{"compound": "Sc4C3", "space_group": "I-43d, No. 220", "system": "Ge replacing C (GeC), site fraction 1/12", "method": "LDA", "remark": "doubtful: it includes the strain energy of another functional's geometry", "energy of substitution [eV]": 1.0}